First-principles data

Q: What does r²SCAN+rVV10 give for trisilylamine adsorbed on Si(111), with one Cl on each top Si atom (intact molecule, surface coverage 0.87 nm^-2)?
A: The shortest nonbonded distance from adsorbate N to surface Cl is 3.32 Å.